rock-salt InN (space group Fm-3m) | HSE | theoretical band gap 1.05 eV [experiment: InN (wurtzite, P63mc): band gap 0.7 eV (298 K, approximate)]
Al3Zr2 (space group #63) | GGA-PBEsol | theoretical band gap 0.00 eV
AlIn3As2Sb2 (space group #38) | DFT-LDA | theoretical band gap 0.00 eV
InNbO4 (space group P2/c) | DSH | theoretical band gap 5.75 eV